DFT results

SrLaCoH6 [F-43m] by rMS-RPBEl (remark: doubtful: it includes the strain energy of another functional's geometry) => energy of formation -0.41 eV per atom